Calculated properties

According to PET-OMat-S (machine-learned potential), GeRhF<sub>6</sub> in R-3, rhombohedral has a volume per atom of 13.1 A^3/atom.
At the rev-vdW-DF2 level, MoW<sub>2</sub>Te<sub>6</sub> in C2/m, monoclinic shows a ΔH<sub>f</sub> of -0.04 eV/atom.